r²SCAN predicts that Sn incorporated on the B sublattice in a sheet of BN (substitution level 1/16) has a lattice parameter along the a axis of 2.511 Å, a separation of the outermost nuclei along the surface normal of 1.943 Å, an average distance from the dopant site to its 3 nearest neighbors of 2.006 Å and a ΔA<sub>atom</sub>/A<sub>atom</sub> of 0.766 %.
PET-MAD-S 1.6 (machine-learned potential) gives Ru<sub>4</sub>NbTaTi<sub>2</sub> in P4/mmm, #123 a heat of formation of -0.59 eV per atom.
GGA-PBEsol predicts that the (110) face of thortveitite-type V<sub>2</sub>Zn<sub>2</sub>O<sub>7</sub> (thickness t = 10.1 Å) has an ionization potential (IP) of 7.57 eV.
SevenNet-l3i5 (machine-learned potential) gives a neutral N vacancy defect (next to 1 In and 5 Sc) in ordered Sc<sub>0.6</sub>In<sub>0.4</sub>N in C2/m, #12 (pure-element reservoirs, 30-atom supercell) an energy of formation of 3.14 eV.
GGA-PBE gives a neutral Te vacancy defect (next to 2 Ti and 1 Zr) in a sheet of ZrTiPTe<sub>2</sub> (20-atom host supercell) an electronic DOS in a window of about ±0.4 eV centered on the Fermi energy of 0.530 states/eV per atom.
r²SCAN predicts that the (100) surface of TaNbN2 in Imm2 (8.7 Å film) (remark: doubtful: it includes the strain energy of another functional's geometry) has a surface energy γ of 3.37 J/m2.
GGA-PBEsol predicts that the (100) face of InPd<sub>2</sub>As in Pmn2<sub>1</sub>, #31 (thickness t = 3.5 Å) (remark: doubtful: it includes the strain energy of another functional's geometry) has a surface energy γ of 1.04 J/m2.
GGA-PBEsol gives the (100) face of rutile-type WO<sub>2</sub> (thickness t = 10.0 Å) a work function φ of 5.76 eV. In the lab, WO2 (P21/c) shows a work function of 4.95 eV.